[r²SCAN with half a core hole] non-crystalline In-Zn oxide of metal composition In:Zn = 1:5, O atom (neighbours Zn at 1.89 Å (which has 3 O), Zn at 1.94 Å (3 O), Zn at 1.99 Å (4 O), In at 2.23 Å (6 O); 3.45 Å from the defect) at an O vacancy (charge +2; the missing O was bonded to 4 Zn; nearest metals Zn at 2.1 Å, Zn at 2.5 Å, Zn at 2.6 Å, Zn at 2.7 Å and Zn at 3.7 Å), broadened by 1 eV, energy scale aligned to the experimental peak of ZnO (remark: such values missed their lab check; a learned potential made the glass; includes a lasting rearrangement of the glass): oxygen K-edge photoabsorption onset (defined by σ reaching 0.25 Mb) = 531.75 eV, centroid energy of the O K-edge absorption spectrum between 528 and 548 eV = 538.94 eV, energy position of peak 1 of 3 in the O K-edge X-ray absorption near-edge structure = 534.5 eV, absorption peak position E_peak at the O K edge (peak 2 of 3) = 537.2 eV, O K-edge absorption peak energy (3rd of 3 peaks) = 540.0 eV
[r²SCAN with half a core hole] amorphous In-Ga oxide (In:Ga = 2:1), O atom (neighbours Ga at 1.99 Å (which has 4 O), In at 2.16 Å (5 O), In at 2.20 Å (5 O), In at 2.28 Å (4 O); 3.99 Å from the defect) at an O vacancy (charge 0; the missing O was bonded to 3 In; nearest metals In at 1.7 Å, In at 2.0 Å, In at 2.2 Å, In at 3.2 Å and In at 3.3 Å), 1 eV broadening, energy scale calibrated to ZnO's measured peak (remark: such values missed their lab check; a learned potential made the glass): oxygen K-edge photoabsorption onset (defined by σ reaching 0.25 Mb) = 531.44 eV, centroid energy of the O K-edge absorption spectrum between 528 and 548 eV = 538.27 eV, energy position of peak 1 of 2 in the O K-edge X-ray absorption near-edge structure = 535.7 eV, absorption peak position E_peak at the O K edge (peak 2 of 2) = 540.2 eV